{"formula": "Nb2NiSi2", "sg": "Immm", "xc": "DFT (r2SCAN)", "electronic DOS in a window of about ±0.4 eV centered on the Fermi energy [states/eV per atom]": 0.318}
{"formula": "MoNiB2", "sg": "Pnma", "case": "neutral Ni-on-Mo antisite, 32-atom cell, from the pure elements", "xc": "hybrid DFT (HSE06)", "remark": "doubtful: it includes the strain energy of another functional's geometry", "E_form [eV]": 2.2}
{"formula": "V4Cr2Mn3", "sg": "P-3m1", "case": "(10-10) surface, 13.9 Å film", "xc": "DFT (r2SCAN)", "electronic DOS in a window of about ±0.2 eV centered on the Fermi energy [states/eV per atom]": 0.685}
{"formula": "Sc6Ge2PS3", "sg": "P-1", "case": "Se_S center (site 1 of 2), 1 in 9", "xc": "DFT (LDA)", "electronic DOS in a window of about ±0.4 eV centered on the Fermi energy [states/eV per atom]": 0.275}